First-principles data

rev-vdW-DF2 predicts that solid Nb(NtBu)(NMe2)3 (molecular crystal, space group R-3, 2 formula units per primitive cell, an ordered model of a disordered crystal) has an average niobium–nitrogen bond length of 1.957 Å, a smallest intermolecular C–H separation of 2.98 Å, a minimum intermolecular H–H distance of 2.41 Å and a smallest intermolecular N–H separation of 2.89 Å.